First-principles data

[r2SCAN meta-GGA] (101)-oriented MnFe2Al3 surface (space group P4/mmm), 8.1 Å film: magnetic moment = 0.84 μB per atom